rhombohedral BiSbSe2Te (R3m, rhombohedral) by PBE+D3(BJ) => hole eff. mass (directional harmonic avg.) 0.127 m₀, polycrystalline shear modulus in the Voigt-Reuss-Hill approximation 24.61 GPa, VRH Young's modulus 61.17 GPa, stiffness matrix element C11 83.57 GPa, stiffness matrix element C12 24.10 GPa